Calculated properties

r2SCAN meta-GGA run on amorphous InGaZnO4, O atom (bonded to 1 In, 2 Ga and 1 Zn; 3.53 Å from the defect) at interstitial H (charge +1; as a hydroxyl; nearest metals In at 2.5 Å, In at 2.7 Å, Ga at 2.7 Å, Ga at 2.9 Å and In at 3.1 Å) (remark: such values missed their lab check; a learned potential made the glass) finished: C_Q(¹⁷O) = -2.30 MHz, EFG asymmetry parameter η = 0.80